Calculated properties

[PET-OMAD-S (machine-learned potential)] CuGaSiSe4 in I-4: G_VRH = 26.85 GPa, Young's modulus (Voigt–Reuss–Hill average) = 66.91 GPa, C11 = 66.95 GPa, C12 = 25.10 GPa, C13 = 36.21 GPa, C33 = 67.71 GPa
[PET-OMAD-S (machine-learned potential)] Rb2TaSCl5 in I4mm, tetragonal: G_VRH = 6.17 GPa, Young's modulus (Voigt–Reuss–Hill average) = 15.94 GPa, C11 = 25.04 GPa, C12 = 6.15 GPa, C13 = 8.97 GPa, C33 = 17.29 GPa
[SevenNet-0 (machine-learned potential)] AgCu4In in F-43m, cubic: G_VRH = 27.46 GPa, Young's modulus (Voigt–Reuss–Hill average) = 76.39 GPa, C11 = 146.2 GPa, C12 = 102.0 GPa, C44 = 31.72 GPa, Poisson's ratio (Voigt–Reuss–Hill average) = 0.391
[SevenNet-l3i5 (machine-learned potential)] BaMn2As2O in P4/mmm: G_VRH = 24.20 GPa, Young's modulus (Voigt–Reuss–Hill average) = 63.99 GPa, Poisson's ratio (Voigt–Reuss–Hill average) = 0.322, longitudinal sound velocity vl (polycrystalline) = 4.033 km/s, polycrystalline shear wave velocity = 2.067 km/s, Debye temperature (elastic) = 253.2 K